{"formula": "Ba2Ag5In3", "sg": "Ibam", "xc": "r2SCAN", "first-neighbor distance r(Ag–In) [Å]": 2.81, "first-neighbor distance r(Ba–Ag) [Å]": 3.49}
{"formula": "GeP2Ru3Sc3", "sg": "P-62m", "xc": "r2SCAN", "first-neighbor distance r(Ru–Ge) [Å]": 2.48, "first-neighbor distance r(Ru–P) [Å]": 2.51, "first-neighbor distance r(Sc–P) [Å]": 2.70}
{"formula": "Cl7Pu2Tl2", "sg": "Cmmm", "xc": "r²SCAN+rVV10", "first-neighbor distance r(Pu–Cl) [Å]": 2.83, "first-neighbor distance r(Tl–Cl) [Å]": 3.10}
{"formula": "PaPuS4Tl2", "sg": "P2/m", "xc": "r²SCAN+rVV10", "first-neighbor distance r(Pa–S) [Å]": 2.73, "first-neighbor distance r(Pu–S) [Å]": 2.82, "first-neighbor distance r(Tl–S) [Å]": 3.20}